BiTiF6 (R-3); r2SCAN; crystallographic density D_x 4.975 g cm⁻³; average nearest-neighbor distance 2.013 Å; minimum distance from Bi to its nearest neighbors 2.279 Å; distance from bismuth to the furthest atom in its first coordination sphere 2.279 Å
Cu₉Pd₂Pt (P4/mmm); EAM (force field); elastic constant C44 63.73 GPa; Voigt-Reuss-Hill Poisson ratio ν_VRH 0.360; longitudinal wave speed c_L in a polycrystal 4.008 km/s; shear sound speed (polycrystalline) 1.875 km/s; Θ_D (elastic) 271.9 K
C₁₃H₆S₁₂ (P1̄); rVV10; E_f 0.13 eV per atom
In₂AgSc (Pm3̄m); TASK; D(E) averaged from about 0.4 eV below to about 0.4 eV above E_F 0.449 states/eV per atom
InSeCl₇ (P1), pressurized to 2 GPa; r2SCAN0; computed bandgap 5.12 eV
AlCd₂AuTe₄ (I4̄2m); MACE-MPA-0+D3(BJ) (machine-learned potential) (remark: without LO-TO splitting); highest phonon wavenumber at q = 0 (without LO–TO splitting) 283 cm^-1
Cd₂YbP₂ (P3̄m1); r2SCAN; elastic constant C44 37.62 GPa; Voigt-Reuss-Hill Poisson ratio ν_VRH 0.254; longitudinal wave speed c_L in a polycrystal 4.085 km/s; shear sound speed (polycrystalline) 2.345 km/s; Θ_D (elastic) 277.5 K
TiIrCuIn (F-43m); WC; D(E) averaged from about 0.2 eV below to about 0.2 eV above E_F 0.843 states/eV per atom; average v_F 2.902 10⁵ m/s
CH₇N₇O₄ (Pc), under biaxial strain of -2% in the (001) plane; LDA; computed bandgap 2.01 eV
BeGePSb (Cc); SCAN; effective mass of electrons 0.30 mₑ
AuRbF₆ (R3̄); evGW0@r2SCAN; computed bandgap 7.52 eV
GeAs2S2Te2 (Pmm2), at 0.5 GPa; PBEsol (remark: doubtful); D(E) averaged from about 0.4 eV below to about 0.4 eV above E_F 0.345 states/eV per atom
MgO₄ (P2/m); PBEsol; lowest ω_opt(Γ) (< 0 if imaginary) 49.23 cm^-1
SnSeS (P4/mbm); r2SCAN; crystallographic density D_x 5.247 g cm⁻³; average nearest-neighbor distance 2.510 Å; lattice parameter a 6.264 Å; c lattice constant 7.413 Å; avg. NN distance at the Sn site (8 neighbors) 3.092 Å
C₆H₄F₈N₂O₆ (P1̄); G0W0+BSE; E_b^exc of the direct-exciton ground state 5.283 eV; lowest optically allowed excitonic transition energy 7.114 eV; index of refraction n at a wavelength of 589 nm accounting for electron-hole attraction 1.466
WNb₃Se₆ (R3); PET-OMAD-S (machine-learned potential) (remark: doubtful: it relaxed to a cell whose proportions differ from the given one's by over 8%); atomic volume 19.6 Å³/atom